Simulation summary

| Formula | Space group | Case | Method | Calculated band gap [eV] |
|---|---|---|---|---|
| BaRuZnP | - | thin film exposing the (100) face, approximately 8 Å thick, indexed in the ordered unit cell, with Os on the outermost Ru sites | HSE06 hybrid DFT | 0.00 |
| Sc3Cu | Immm, orthorhombic | (010) surface plane, 7.1-Å-thick slab | HSE06 hybrid DFT | 0.00 |
| Fe2CoPt3 | - | thin film exposing the (010) face, approximately 11 Å in thickness, {110}-oriented in the parent tetragonal frame, ruthenium in place of the outermost iron | mBEEF | 0.00 |
| BaB6 | Pm-3m | (311) surface, 3.8 Å film | HSE06 hybrid DFT | 0.20 |